Calculations on the Eu-Pt-Cd compound EuPtCd [No. 62] with DFT-r2SCAN yield a zz component of the Pt electric-field-gradient tensor in its principal axis system of -17.7 ×10²¹ V/m² and an asymmetry parameter η of the Pt EFG tensor of 0.90.
Calculations on the Ti-W-Pt compound Ti2WPt [No. 123] with DFT-r2SCAN yield a zz component of the Pt electric-field-gradient tensor in its principal axis system of -27.8 ×10²¹ V/m² and an asymmetry parameter η of the Pt EFG tensor of 0.00.
With DFT-r2SCAN, we obtain for Y2AuGe2 [P4/mbm] a zz component of the Au electric-field-gradient tensor in its principal axis system of -3.19 ×10²¹ V/m², an asymmetry parameter η of the Au EFG tensor of 0.00, an absolute value of eQV_zz/h at the gold nucleus of 42.2 MHz and a highest Au NQR frequency of 21.1 MHz.
Calculations on the magnesium rhodium iridium oxide MgRhIrO6 [No. 163] with DFT-r2SCAN yield a zz component of the Ir electric-field-gradient tensor in its principal axis system of 13.4 ×10²¹ V/m², an asymmetry parameter η of the Ir EFG tensor of 0.00, an absolute value of eQV_zz/h at the iridium nucleus of 265 MHz and a highest Ir NQR frequency of 133 MHz.
Calculations on the Ba-Ca-Mg-Pd compound BaCaMg2Pd [No. 123] with DFT-r2SCAN yield a zz component of the Ba electric-field-gradient tensor in its principal axis system of -2.00 ×10²¹ V/m², an asymmetry parameter η of the Ba EFG tensor of 0.00, an absolute value of eQV_zz/h at the barium nucleus of 11.4 MHz and a highest Ba NQR frequency of 5.70 MHz.
With DFT-r2SCAN, we obtain for PtCu4Ga [P-3m1] a zz component of the Pt electric-field-gradient tensor in its principal axis system of -0.98 ×10²¹ V/m² and an asymmetry parameter η of the Pt EFG tensor of 0.00.
Calculations on the iridium silver boride Ir2AgB2 [No. 139] with DFT-r2SCAN yield a zz component of the Ir electric-field-gradient tensor in its principal axis system of 12.6 ×10²¹ V/m², an asymmetry parameter η of the Ir EFG tensor of 0.00, an absolute value of eQV_zz/h at the iridium nucleus of 248 MHz and a highest Ir NQR frequency of 124 MHz.
Calculations on Cs6AuH3Br2 [No. 12] with r²SCAN+rVV10 yield a zz component of the Au electric-field-gradient tensor in its principal axis system of 2.68 ×10²¹ V/m², an asymmetry parameter η of the Au EFG tensor of 0.02, an absolute value of eQV_zz/h at the gold nucleus of 35.5 MHz and a highest Au NQR frequency of 17.7 MHz.